Compound & Case & Theory & Remark & ¹⁷⁷Hf isotropic hyperfine parameter a_iso [MHz] & Dipolar ¹⁷⁷Hf hyperfine coupling constant T (A∥ = a_iso + 2T) [MHz] \\
\hline
monoclinic HfO2 & Ta–Zr defect pair (TaHf–ZrHf), charge 0, spin 1/2, about C1 symmetry, nucleus: Hf with 7 O at 2.05 to 2.25 Å, 4.04 Å from the atom with the most spin & DD-PBE0 on HSE06 geometries & hardly checked against measurements for such a metal; the isotropic part lacks core polarization & 6.51 & 0.56 \\